Mg5Rh6Sb in Immm / r²SCAN / Vzz(Sb) -2.16 ×10²¹ V/m² / asymmetry parameter of the electric field gradient at Sb 0.27 / size of the Sb NMR quadrupolar coupling CQ 28.4 MHz / highest zero-field quadrupole resonance frequency of the Sb nuclei 8.39 MHz
trigonal CsMnInCl6 in P312, No. 149 / r²SCAN+U+rVV10 / electron eff. mass (ab plane) 0.97 mₑ / electron effective mass along [001] 1.3 mₑ
rhombohedral CsCuF6 in R-3m, No. 166 / r²SCAN / basal-plane hole effective mass 5.3 mₑ / hole effective mass along c 12 mₑ
Na3Li2RuO6 in C2/m / r²SCAN / average partial charge on sodium by Bader partitioning 0.86 e / average partial charge on lithium by Bader partitioning 0.90 e / average partial charge on ruthenium by Bader partitioning 2.36 e / average partial charge on oxygen by Bader partitioning -1.13 e
tetragonal Sr8P5Cl in I-4, No. 82 / r²SCAN + SOC / r2SCAN Eg w/ SOC 1.85 eV
orthorhombic Cu2NiO3 in Pmmn, No. 59 / r²SCAN+U / average Bader volume of Cu 9.5 Å3 / average Bader volume of Ni 8.6 Å3 / average Bader volume of O 10.5 Å3
triclinic Ti2VS6 in P-1, No. 2 / r²SCAN+rVV10 / Ti 3d orbital occupancy per atom 2.7 / V 3d orbital occupancy per atom 3.7 / DOS-weighted average of E − EF over occupied V 3d states -2.76 eV / S 3p orbital occupancy per atom 4.5 / DOS-weighted average of E − EF over occupied S 3p states -3.08 eV
monoclinic K2PmSmS4 in P2/m, No. 10 / HSE06 (remark: 4f levels left out) / calculated smallest direct band-gap energy Eg,dir 3.13 eV
TiTa2Mo5 in I4/mmm / r²SCAN / incompressibility 236 GPa
monoclinic NaCa2SbBr8 in P2/m, No. 10 / r²SCAN+rVV10 shifted to the HSE06 gap / direct absorption onset at α = 1 μm⁻¹ 3.16 eV / calculated absorption edge offset above Eg 0.01 eV / direct absorption onset at α = 10 μm⁻¹ 3.50 eV / optical absorption coefficient for vertical transitions at a wavelength of 589 nm 0.00 per μm / ideal solar cell efficiency for a 0.5 μm thick absorber with direct absorption only 3.0 %
rhombohedral Sn3PS4Cl3 in R3, No. 146 / r²SCAN+rVV10 / Cl 3p orbital occupancy per atom 5.4 / chlorine 3p band centre (filled states only, valence band top at zero) -2.54 eV
Y2ScAg in Imm2 / r²SCAN / incompressibility 54 GPa
Ba4Bi6Se13 in P21/m / r²SCAN+rVV10 / heat of formation -1.16 eV atom⁻¹
monoclinic In2ZrBr2Cl4 in C2/m, No. 12 / r²SCAN+rVV10 / size of the Zr NMR quadrupolar coupling CQ 18.6 MHz / highest zero-field quadrupole resonance frequency of the Zr nuclei 5.52 MHz / Vzz(Br) 7.30 ×10²¹ V/m² / asymmetry parameter of the electric field gradient at Br 0.05 / size of the Br NMR quadrupolar coupling CQ 54.5 MHz / highest zero-field quadrupole resonance frequency of the Br nuclei 27.3 MHz
La2CuTe4 in P21 / r²SCAN+rVV10 / plasma energy 3.07 eV / square root of the mean-square Fermi velocity 12.3 ×10⁵ m/s / ρ0λ product 63.7 ×10⁻¹⁶ Ω m² / plasma frequency along the direction where it is lowest 0.13 eV / maximum plasma energy ħω_p 5.32 eV / ρ × λ (best axis) 21.3 ×10⁻¹⁶ Ω m²
CaIrAl in Pbcm / r²SCAN / free-carrier plasma energy without interband screening 3.22 eV / lowest of the three principal unscreened plasma energies 1.88 eV / lowest plasmon excitation energy 12.74 eV / opaque-surface solar absorptance α_sol 46 % / visible light transmittance of a 10 nm film 27 % / spectral width of the hyperbolic regime 0.10 eV
tetragonal Hf2Ag3Au in P4mm, No. 99 / r²SCAN / total magnetic moment per atom 0.00 μB/atom
orthorhombic CuAu3Zn8 in Fmmm, No. 69 / r²SCAN / Im ε_inter at ħω = 0.5 eV 96 / Im ε_inter at ħω = 0.75 eV 43 / Im ε_inter at ħω = 1 eV 31 / Im ε_inter at ħω = 1.25 eV 22 / Im ε_inter at ħω = 1.5 eV 16 / Im ε_inter at ħω = 2 eV 13
rhombohedral GdNi12B6 in R-3m, No. 166 / r²SCAN / average Bader volume of Gd 16.4 Å3 / average Bader volume of Ni 10.4 Å3 / average Bader volume of B 7.8 Å3
tetragonal YSc2Mg in I4/mmm, No. 139 / r²SCAN / total magnetic moment per atom 0.00 μB/atom
hexagonal Ce3MnGaS7 in P63, No. 173 / HSE06 / calculated bandgap energy 2.98 eV
monoclinic BaSrTiS4 in P21/m, No. 11 / r²SCAN+rVV10 / C11 63.5 GPa / C12 18.0 GPa / C13 33.5 GPa / C22 57.3 GPa / C23 20.2 GPa / C33 84.2 GPa
orthorhombic Co2SiO4 in Pnma, No. 62 / r²SCAN+U / C11 196 GPa / C12 102 GPa / C13 101 GPa / C22 239 GPa / C23 105 GPa / C33 302 GPa
K2Mn3Cl8 in C2/m / r²SCAN+U+rVV10 / hole effective mass along c 5.2 mₑ